Within r2SCAN+U, rhombohedral Fr2TlVF6 (R-3m) is found to have an energy separation to the next valence band of the same spin of 0.00 eV and an energy spacing ΔE between the α- and β-spin valence-band tops of 2.12 eV. monoclinic Na3AgPu2Se6 (C2/m) was studied in r2SCAN+rVV10, where its energy separation to the next valence band of the same spin equals 0.19 eV. Within DFT-r2SCAN, monoclinic LiYbW2O8 (P2/c) is found to have an energy separation to the next valence band of the same spin of 0.00 eV. Within r2SCAN+U, monoclinic Mn3Si3O10 (C2/c) is found to have an energy separation to the next valence band of the same spin of 0.31 eV. triclinic BaLaBiNiO6 (P1) was studied in r2SCAN+U, where its energy separation to the next valence band of the same spin equals 0.20 eV. Within r2SCAN+rVV10, cubic Fr2NaEuBr6 (Fm-3m) is found to have an energy separation to the next valence band of the same spin of 0.00 eV. monoclinic Cs2NpO2F4 (C2/m) was studied in DFT-r2SCAN, where its energy separation to the next valence band of the same spin equals 1.49 eV and its energy spacing ΔE between the α- and β-spin valence-band tops equals 1.02 eV. Within DFT-r2SCAN, Ba2HTeO6 (P1) is found to have an energy separation to the next valence band of the same spin of 0.04 eV. Within r2SCAN+rVV10, LiYUSe4 (Imma) is found to have an energy separation to the next valence band of the same spin of 0.07 eV. Within r2SCAN+U, monoclinic CaMn2F10 (C2) is found to have an energy separation to the next valence band of the same spin of 0.06 eV. trigonal TlSrMnCl6 (P-3) was studied in r2SCAN+U+rVV10, where its energy separation to the next valence band of the same spin equals 0.04 eV. Within r2SCAN+U, LiPbCeBr6 (P-31c) is found to have an energy separation to the next valence band of the same spin of 0.00 eV and an energy spacing ΔE between the α- and β-spin valence-band tops of 0.86 eV. Within r2SCAN+U, tetragonal BiCoO3 (P4mm) is found to have an energy separation to the next valence band of the same spin of 0.00 eV. SrCaNp2O8 (P2/c) was studied in DFT-r2SCAN, where its energy separation to the next valence band of the same spin equals 0.00 eV. Within r2SCAN+U, hexagonal KCrO2 (P63/mmc) is found to have an energy separation to the next valence band of the same spin of 0.00 eV. Within r2SCAN+U, monoclinic CaFeO2Br (C2/m) is found to have an energy separation to the next valence band of the same spin of 0.35 eV. trigonal NiTcBr6 (P-31m) was studied in r2SCAN+U+rVV10, where its energy separation to the next valence band of the same spin equals 0.00 eV. Within DFT-r2SCAN, Bi5Nb2O12 (C2/m) is found to have an energy separation to the next valence band of the same spin of 1.54 eV. monoclinic La4AsN2Te2 (C2/m) was studied in r2SCAN+rVV10, where its energy separation to the next valence band of the same spin equals 0.00 eV. Within r2SCAN+U, monoclinic ZnCoF5 (P21/c) is found to have an energy separation to the next valence band of the same spin of 0.00 eV. LuCoO2 (R-3m) was studied in r2SCAN+U, where its energy separation to the next valence band of the same spin equals 0.93 eV. rhombohedral Ag2TcI6 (R-3) was studied in r2SCAN+rVV10, where its energy separation to the next valence band of the same spin equals 0.01 eV. Within r2SCAN+rVV10, orthorhombic TlGdMnSe3 (Cmcm) is found to have an energy separation to the next valence band of the same spin of 0.15 eV. monoclinic Sr2Ru3O8 (C2/m) was studied in DFT-r2SCAN, where its energy separation to the next valence band of the same spin equals 0.00 eV. orthorhombic FrNiTiOF5 (Imma) was studied in r2SCAN+U, where its energy separation to the next valence band of the same spin equals 0.00 eV. Within r2SCAN+U+rVV10, monoclinic NaWCl6 (C2/c) is found to have an energy separation to the next valence band of the same spin of 0.66 eV. orthorhombic GdTaO4 (Cmc21) was studied in DFT-r2SCAN, where its energy separation to the next valence band of the same spin equals 0.04 eV. Within r2SCAN+rVV10, rhombohedral MnS2 (R-3m) is found to have an energy separation to the next valence band of the same spin of 0.00 eV. tetragonal MnGe2Te2F2 (P-4m2) was studied in DFT-r2SCAN, where its energy separation to the next valence band of the same spin equals 0.40 eV. orthorhombic Rb2CoBr4 (Pnma) was studied in r2SCAN+U+rVV10, where its energy separation to the next valence band of the same spin equals 0.00 eV. monoclinic Na2PbNpS4 (P2/m) was studied in DFT-r2SCAN, where its energy separation to the next valence band of the same spin equals 0.21 eV. monoclinic CmBrCl2 (Pm) was studied in r2SCAN+rVV10, where its energy separation to the next valence band of the same spin equals 0.01 eV.